First-principles data

According to r²SCAN+rVV10 with HSE06 band edges, F-43m ZnTe (110) covered by Fm-3m Mg2Si (110) has a band offset VBM(Mg2Si) − VBM(ZnTe) of 0.862 eV and a band offset CBM(Mg2Si) − CBM(ZnTe) of -0.634 eV.